At the r²SCAN level, an O atom (bonded to 1 In and 3 Ga; 3.05 Å from the defect) at interstitial H (charge +1; as a hydroxyl; nearest metals Ga at 2.5 Å, In at 2.6 Å, Ga at 2.7 Å, In at 2.9 Å and Ga at 2.9 Å) in amorphous In-Ga-Zn oxide (In:Ga:Zn = 2:3:1) (remark: not checked against measurements; a learned potential made the glass; without the cell's charged background, about 0.2 eV higher per unit of positive charge; with the core hole its sign may differ) shows an initial-state ΔBE(O 1s) vs. the O mean in the defect-free film of 0.42 eV and an initial-state oxygen 1s core-electron binding energy minus that of the same atom without the defect of -0.02 eV. According to r²SCAN, an O atom (bonded to 1 Ga and 2 Zn; 3.37 Å from the defect) at an O vacancy (charge +2; the missing O was bonded to 2 In, 1 Ga and 1 Zn; nearest metals In at 2.4 Å, In at 2.5 Å, Ga at 2.6 Å, Zn at 2.9 Å and Zn at 3.0 Å) in amorphous In-Ga-Zn-O (In:Ga:Zn = 3:2:1) (remark: not checked against measurements; a learned potential made the glass; without the cell's charged background, about 0.2 eV higher per unit of positive charge; with the core hole its sign may differ) has an initial-state ΔBE(O 1s) vs. the O mean in the defect-free film of -0.40 eV and an initial-state oxygen 1s core-electron binding energy minus that of the same atom without the defect of 0.03 eV. At the r²SCAN level, an O atom (bonded to 1 In and 3 Zn; 2.95 Å from the defect) at interstitial H (charge +1; as a hydroxyl; nearest metals Zn at 2.4 Å, In at 2.6 Å, In at 2.7 Å, In at 2.7 Å and Zn at 3.0 Å) in amorphous In-Zn-O with In:Zn = 2:1 (remark: not checked against measurements; a learned potential made the glass; includes a lasting rearrangement of the glass; without the cell's charged background, about 0.2 eV higher per unit of positive charge; with the core hole its sign may differ) shows an initial-state ΔBE(O 1s) vs. the O mean in the defect-free film of 0.03 eV and an initial-state oxygen 1s core-electron binding energy minus that of the same atom without the defect of 0.02 eV. According to r²SCAN, an O atom (bonded to 4 Zn; 2.73 Å from the defect) at interstitial H (charge -1; as H on metal; nearest metals Zn at 1.7 Å, Zn at 1.7 Å, Zn at 2.1 Å, Zn at 2.6 Å and In at 3.1 Å) in amorphous In-Zn-O with In:Zn = 1:5 (remark: not checked against measurements; a learned potential made the glass; usually not the lowest form at this charge; without the cell's charged background, about 0.2 eV higher per unit of positive charge; with the core hole its sign may differ) has an initial-state ΔBE(O 1s) vs. the O mean in the defect-free film of 0.28 eV and an initial-state oxygen 1s core-electron binding energy minus that of the same atom without the defect of -0.14 eV. At the r²SCAN level, an O atom (bonded to 3 In; 3.71 Å from the defect) at an O vacancy with one H 4.2 Å away (charge -1; as H on metal; the missing O was bonded to 1 In and 2 Ga; the metals nearest to the vacant site are Zn at 1.7 Å, In at 1.8 Å, In at 2.3 Å, In at 2.4 Å and Ga at 3.5 Å) in amorphous In-Ga-Zn-O (In:Ga:Zn = 4:1:1) (remark: not checked against measurements; a learned potential made the glass; metals trap two of the electrons, and in HSE06 such forms are almost never as stable as charge +1; without the cell's charged background, about 0.2 eV higher per unit of positive charge; with the core hole its sign may differ) shows an initial-state ΔBE(O 1s) vs. the O mean in the defect-free film of 0.04 eV and an initial-state oxygen 1s core-electron binding energy minus that of the same atom without the defect of 0.10 eV. According to r²SCAN, an O atom (neighbours Ga at 1.93 Å (which has 4 O), In at 2.10 Å (6 O), In at 2.17 Å (6 O), In at 2.34 Å (7 O)) in amorphous In-Ga-O with In:Ga = 2:1 (quenched structure 4, no defects) (remark: not checked against measurements; a learned potential made the glass) has an initial-state ΔBE(O 1s) vs. the O mean in the defect-free film of 0.07 eV. At the r²SCAN level, an O atom (bonded to 3 Ga; 2.65 Å from the defect) at interstitial H (charge -1; as a hydroxyl; nearest metals Ga at 2.4 Å, Ga at 2.6 Å, Zn at 2.7 Å, Ga at 2.8 Å and Ga at 2.8 Å) in amorphous Ga-Zn-O with Ga:Zn = 1:1 (remark: not checked against measurements; a learned potential made the glass; metals trap two of the electrons; without the cell's charged background, about 0.2 eV higher per unit of positive charge; with the core hole its sign may differ) shows an initial-state ΔBE(O 1s) vs. the O mean in the defect-free film of 0.55 eV and an initial-state oxygen 1s core-electron binding energy minus that of the same atom without the defect of -0.07 eV. At the r²SCAN level, an O atom (bonded to 1 In and 2 Ga; 3.01 Å from the defect) at interstitial H (charge -1; as H on metal; nearest metals Ga at 1.6 Å, Ga at 1.9 Å, Ga at 2.6 Å, Ga at 2.9 Å and Ga at 3.0 Å) in amorphous In-Ga-O with In:Ga = 1:5 (remark: not checked against measurements; a learned potential made the glass; usually not the lowest form at this charge; without the cell's charged background, about 0.2 eV higher per unit of positive charge; with the core hole its sign may differ) shows an initial-state ΔBE(O 1s) vs. the O mean in the defect-free film of 0.12 eV and an initial-state oxygen 1s core-electron binding energy minus that of the same atom without the defect of -0.14 eV. According to r²SCAN, an O atom (bonded to 5 Zn; 3.91 Å from the defect) at interstitial H (charge -1; as a hydroxyl; nearest metals Zn at 2.3 Å, Zn at 2.5 Å, Zn at 2.7 Å, In at 2.7 Å and In at 2.7 Å) in amorphous In-Zn oxide (In:Zn = 1:3) (remark: not checked against measurements; a learned potential made the glass; it may ionize in a larger cell; metals trap two of the electrons, and in HSE06 such forms are almost never as stable as charge +1; without the cell's charged background, about 0.2 eV higher per unit of positive charge; with the core hole its sign may differ) has an initial-state ΔBE(O 1s) vs. the O mean in the defect-free film of -0.35 eV and an initial-state oxygen 1s core-electron binding energy minus that of the same atom without the defect of -0.08 eV. According to r²SCAN, an O atom (bonded to 2 In and 1 Zn; 3.94 Å from the defect) at interstitial H (charge -1; as H on metal; nearest metals Zn at 1.7 Å, Ga at 2.0 Å, Zn at 2.0 Å, Ga at 3.1 Å and Zn at 3.2 Å) in amorphous In-Ga-Zn-O (In:Ga:Zn = 2:1:2) (remark: not checked against measurements; a learned potential made the glass; usually not the lowest form at this charge; without the cell's charged background, about 0.2 eV higher per unit of positive charge; with the core hole its sign may differ) has an initial-state ΔBE(O 1s) vs. the O mean in the defect-free film of -0.28 eV and an initial-state oxygen 1s core-electron binding energy minus that of the same atom without the defect of -0.26 eV. At the r²SCAN level, an O atom (bonded to 2 In and 1 Ga; 3.40 Å from the defect) at interstitial H (charge +1; as a hydroxyl; nearest metals Ga at 2.4 Å, Ga at 2.5 Å, In at 3.0 Å, Ga at 3.2 Å and Ga at 3.3 Å) in amorphous In-Ga oxide (In:Ga = 1:2) (remark: not checked against measurements; a learned potential made the glass; includes a lasting rearrangement of the glass; without the cell's charged background, about 0.2 eV higher per unit of positive charge; with the core hole its sign may differ) shows an initial-state ΔBE(O 1s) vs. the O mean in the defect-free film of -0.37 eV and an initial-state oxygen 1s core-electron binding energy minus that of the same atom without the defect of 0.10 eV. According to r²SCAN, an O atom (bonded to 1 Ga and 3 Zn; 2.31 Å from the defect) at an O vacancy (charge +2; the missing O was bonded to 2 Ga and 1 Zn; nearest metals Ga at 2.1 Å, Zn at 2.1 Å, Ga at 2.5 Å, Zn at 2.8 Å and Ga at 3.1 Å) in amorphous Ga-Zn-O with Ga:Zn = 2:1 (remark: not checked against measurements; a learned potential made the glass; includes a lasting rearrangement of the glass; without the cell's charged background, about 0.2 eV higher per unit of positive charge; with the core hole its sign may differ) has an initial-state ΔBE(O 1s) vs. the O mean in the defect-free film of 0.52 eV and an initial-state oxygen 1s core-electron binding energy minus that of the same atom without the defect of 0.45 eV. At the r²SCAN level, an O atom (bonded to 3 Ga; 3.27 Å from the defect) at an O vacancy (charge +2; the missing O was bonded to 2 In, 1 Ga and 1 Zn; nearest metals Ga at 2.1 Å, In at 2.3 Å, Zn at 2.6 Å, In at 3.1 Å and Zn at 3.3 Å) in amorphous In-Ga-Zn-O (In:Ga:Zn = 1:2:1) (remark: not checked against measurements; a learned potential made the glass; without the cell's charged background, about 0.2 eV higher per unit of positive charge; with the core hole its sign may differ) shows an initial-state ΔBE(O 1s) vs. the O mean in the defect-free film of 0.22 eV and an initial-state oxygen 1s core-electron binding energy minus that of the same atom without the defect of -0.14 eV. At the r²SCAN level, an O atom (bonded to 1 Ga and 2 Zn; 2.77 Å from the defect) at an O vacancy with one H 2.6 Å away (charge -1; as H on metal; the missing O was bonded to 2 In and 2 Zn; the metals nearest to the vacant site are In at 1.6 Å, In at 1.9 Å, Zn at 2.6 Å, Zn at 2.7 Å and Zn at 2.9 Å) in amorphous In-Ga-Zn-O (In:Ga:Zn = 5:1:6) (remark: not checked against measurements; a learned potential made the glass; it may ionize in a larger cell; metals trap two of the electrons, and in HSE06 such forms are almost never as stable as charge +1; without the cell's charged background, about 0.2 eV higher per unit of positive charge; with the core hole its sign may differ) shows an initial-state ΔBE(O 1s) vs. the O mean in the defect-free film of -0.87 eV and an initial-state oxygen 1s core-electron binding energy minus that of the same atom without the defect of -0.23 eV. At the r²SCAN level, an O atom (bonded to 3 In and 1 Zn; 3.43 Å from the defect) at an O vacancy holding two H (charge 0; as two H on metals; the missing O was bonded to 3 In; nearest metals In at 1.8 Å, In at 2.2 Å, In at 2.3 Å, In at 3.1 Å and In at 3.3 Å) in amorphous In-Zn-O with In:Zn = 5:1 (remark: not checked against measurements; a learned potential made the glass; includes a lasting rearrangement of the glass; with the core hole its sign may differ) shows an initial-state ΔBE(O 1s) vs. the O mean in the defect-free film of 0.00 eV and an initial-state oxygen 1s core-electron binding energy minus that of the same atom without the defect of 0.20 eV. At the r²SCAN level, an O atom (bonded to 1 Ga and 3 Zn; 3.15 Å from the defect) at an O vacancy (charge 0; the missing O was bonded to 3 In and 1 Zn; nearest metals Zn at 1.9 Å, In at 1.9 Å, In at 2.1 Å, In at 2.3 Å and Ga at 3.3 Å) in amorphous In-Ga-Zn-O (In:Ga:Zn = 2:1:3) (remark: not checked against measurements; a learned potential made the glass; with the core hole its sign may differ) shows an initial-state ΔBE(O 1s) vs. the O mean in the defect-free film of 0.45 eV and an initial-state oxygen 1s core-electron binding energy minus that of the same atom without the defect of 0.09 eV. According to r²SCAN, an O atom (bonded to 2 In and 2 Ga; 3.75 Å from the defect) at two interstitial H from a split H2 (charge 0; as one H on metal and a hydroxyl; the metals nearest to either H are In at 1.9 Å, In at 2.4 Å, Ga at 2.4 Å, In at 2.5 Å and In at 2.9 Å) in amorphous In-Ga-O with In:Ga = 3:1 (remark: not checked against measurements; a learned potential made the glass; with the core hole its sign may differ) has an initial-state ΔBE(O 1s) vs. the O mean in the defect-free film of -0.09 eV and an initial-state oxygen 1s core-electron binding energy minus that of the same atom without the defect of 0.12 eV. At the r²SCAN level, an O atom (neighbours Ga at 1.84 Å (which has 4 O), Ga at 1.97 Å (3 O), In at 2.14 Å (6 O); 2.52 Å from the defect) at an O vacancy with one H 2.6 Å away (charge -1; as H on metal; the missing O was bonded to 1 In and 2 Ga; the metals nearest to the vacant site are Ga at 1.4 Å, In at 1.9 Å, Ga at 2.1 Å, Zn at 3.1 Å and Ga at 3.4 Å) in amorphous In-Ga-Zn oxide (In:Ga:Zn = 1:4:1) (remark: not checked against measurements; a learned potential made the glass; metals trap two of the electrons, and in HSE06 such forms are almost never as stable as charge +1; without the cell's charged background, about 0.2 eV higher per unit of positive charge; with the core hole its sign may differ) shows an initial-state ΔBE(O 1s) vs. the O mean in the defect-free film of -0.04 eV and an initial-state oxygen 1s core-electron binding energy minus that of the same atom without the defect of -0.30 eV. At the r²SCAN level, an O atom (bonded to 1 In and 2 Zn; 2.63 Å from the defect) at an O vacancy (charge 0; the missing O was bonded to 3 In and 1 Zn; nearest metals Zn at 1.5 Å, In at 2.1 Å, In at 2.1 Å, In at 2.6 Å and In at 3.5 Å) in amorphous In-Ga-Zn-O (In:Ga:Zn = 2:1:1) (remark: not checked against measurements; a learned potential made the glass; it may ionize in a larger cell; with the core hole its sign may differ) shows an initial-state ΔBE(O 1s) vs. the O mean in the defect-free film of -0.15 eV and an initial-state oxygen 1s core-electron binding energy minus that of the same atom without the defect of 0.34 eV. At the r²SCAN level, an O atom (bonded to 2 In and 2 Zn; 3.22 Å from the defect) at interstitial H (charge +1; as a hydroxyl; nearest metals In at 2.6 Å, In at 2.7 Å, In at 2.8 Å, In at 2.9 Å and Ga at 3.1 Å) in amorphous In-Ga-Zn-O (In:Ga:Zn = 4:2:3) (remark: not checked against measurements; a learned potential made the glass; without the cell's charged background, about 0.2 eV higher per unit of positive charge; with the core hole its sign may differ) shows an initial-state ΔBE(O 1s) vs. the O mean in the defect-free film of 0.24 eV and an initial-state oxygen 1s core-electron binding energy minus that of the same atom without the defect of 0.09 eV. According to r²SCAN, an O atom (bonded to 2 In and 2 Zn; 3.25 Å from the defect) at an O vacancy (charge +2; the missing O was bonded to 2 In and 2 Zn; nearest metals Zn at 2.2 Å, In at 2.3 Å, In at 2.5 Å, Zn at 2.5 Å and In at 3.4 Å) in amorphous In-Ga-Zn-O (In:Ga:Zn = 10:1:1) (remark: not checked against measurements; a learned potential made the glass; without the cell's charged background, about 0.2 eV higher per unit of positive charge; with the core hole its sign may differ) has an initial-state ΔBE(O 1s) vs. the O mean in the defect-free film of -0.02 eV and an initial-state oxygen 1s core-electron binding energy minus that of the same atom without the defect of 0.00 eV. At the r²SCAN level, an O atom (bonded to 2 In, 1 Ga and 1 Zn; 3.99 Å from the defect) at interstitial H (charge -1; as H on metal; nearest metals In at 1.8 Å, In at 2.0 Å, Ga at 3.2 Å, Zn at 3.3 Å and Ga at 3.5 Å) in amorphous In-Ga-Zn-O (In:Ga:Zn = 3:1:1) (remark: not checked against measurements; a learned potential made the glass; usually not the lowest form at this charge; without the cell's charged background, about 0.2 eV higher per unit of positive charge; with the core hole its sign may differ) shows an initial-state ΔBE(O 1s) vs. the O mean in the defect-free film of -0.35 eV and an initial-state oxygen 1s core-electron binding energy minus that of the same atom without the defect of -0.02 eV. According to r²SCAN, an O atom (bonded to 1 In and 3 Ga; to 1 In and 2 Ga without the defect; 3.62 Å from the defect) at interstitial H (charge -1; as a hydroxyl; nearest metals Zn at 2.5 Å, In at 2.6 Å, In at 2.7 Å, In at 2.7 Å and In at 2.7 Å) in a-InGaZnO4 (cooling rate 3 K/ps) (remark: not checked against measurements; a learned potential made the glass; metals trap two of the electrons, and in HSE06 such forms are almost never as stable as charge +1; includes a lasting rearrangement of the glass; without the cell's charged background, about 0.2 eV higher per unit of positive charge; with the core hole its sign may differ) has an initial-state ΔBE(O 1s) vs. the O mean in the defect-free film of 0.27 eV and an initial-state oxygen 1s core-electron binding energy minus that of the same atom without the defect of 0.07 eV. At the r²SCAN level, an O atom (bonded to 4 In; 2.71 Å from the defect) at interstitial H (charge -1; as a hydroxyl; nearest metals In at 2.3 Å, In at 2.6 Å, In at 2.7 Å, In at 2.9 Å and In at 3.0 Å) in In2O3 in the amorphous phase (remark: not checked against measurements; a learned potential made the glass; metals trap two of the electrons, and in HSE06 such forms are almost never as stable as charge +1; includes a lasting rearrangement of the glass; without the cell's charged background, about 0.2 eV higher per unit of positive charge; with the core hole its sign may differ) shows an initial-state ΔBE(O 1s) vs. the O mean in the defect-free film of 0.51 eV and an initial-state oxygen 1s core-electron binding energy minus that of the same atom without the defect of 0.02 eV.